{"formula": "silver gallium aluminum sulfide AgGaAl4S8", "sg": "P-42m", "case": "electron transport", "xc": "r²SCAN + SOC", "S at carrier concentration 1e+18 cm⁻³ and T = 300 K [uV/K]": -442, "S at carrier concentration 1e+19 cm⁻³ and T = 300 K [uV/K]": -252, "S at carrier concentration 1e+20 cm⁻³ and T = 300 K [uV/K]": -108, "S at carrier concentration 1e+21 cm⁻³ and T = 300 K [uV/K]": -67}
{"formula": "La4TiO4Se4", "sg": "C2/m", "xc": "HSE06 + SOC", "equilibrium electron-hole pair density of the undoped crystal at 900 K [per cm³]": 5.8e+16}
{"formula": "Ba3Sc(CO3)F7", "sg": "Cmcm", "case": "electrons", "xc": "r²SCAN + SOC", "remark": "The electrons are so heavy that they may hop rather than move in bands, which the calculation assumes", "peak τ-scaled power factor σS²/τ at 300 K [×10¹⁰ W/(m K² s)]": 2.6, "peak τ-scaled power factor σS²/τ at 600 K [×10¹⁰ W/(m K² s)]": 2.1, "peak τ-scaled power factor σS²/τ at 900 K [×10¹⁰ W/(m K² s)]": 1.6}
{"formula": "ZrCuSiAs-type LaZnAsO", "xc": "r2SCAN", "electron–LO-phonon coupling constant α_e": 0.795, "electron-polaron binding energy E_b [meV]": 29, "electron polaron effective mass [m₀]": 0.29, "α_h": 1.19, "stabilisation energy of the hole polaron [meV]": 43, "hole-polaron mass m_pol [m₀]": 0.59}
{"formula": "Ba2SiSe5", "sg": "Cm", "xc": "r²SCAN and r²SCAN+rVV10", "remark": "signs depend on the cell's orientation", "r33^el [pm/V]": -4.75, "r11^el [pm/V]": 2.31, "r21^el [pm/V]": 2.82, "r62^el [pm/V]": 2.95, "r13^el [pm/V]": 1.37, "r42^el [pm/V]": 0.09}
{"formula": "sodium molybdenum oxide Na2MoO4", "sg": "Fd-3m", "xc": "r2SCAN", "average on-site IFC (Na) [N/m]": 58, "average on-site IFC (Mo) [N/m]": 965, "average on-site IFC (O) [N/m]": 252}
{"formula": "barium magnesium arsenide Ba2Mg2As3", "sg": "C2/m", "xc": "r²SCAN + SOC", "remark": "The undoped crystal's own electrons and holes change the coefficient by 10 μV/K or more up to 10¹⁸ per cm³ at 600 K and up to 10¹⁹ at 900 K, and the second set's often at heavier doping and lower temperature too. Those values hang on the gap, and on giving electrons and holes the same relaxation time. r2SCAN usually makes a gap too narrow. HSE06 gives these bands a gap of 0.89 eV", "equilibrium electron-hole pair density of the undoped crystal at 300 K [per cm³]": 4.3e+14, "equilibrium electron-hole pair density of the undoped crystal at 600 K [per cm³]": 3.8e+17, "equilibrium electron-hole pair density of the undoped crystal at 900 K [per cm³]": 4.6e+18}
{"formula": "calcium indium vanadium oxide Ca2InVO6", "sg": "P2_1/c", "case": "holes in the valence band", "xc": "HSE06 + SOC", "S at carrier concentration 1e+18 cm⁻³ and T = 600 K [uV/K]": 834, "S at carrier concentration 1e+19 cm⁻³ and T = 600 K [uV/K]": 636, "S at carrier concentration 1e+20 cm⁻³ and T = 600 K [uV/K]": 438, "S at carrier concentration 1e+21 cm⁻³ and T = 600 K [uV/K]": 243}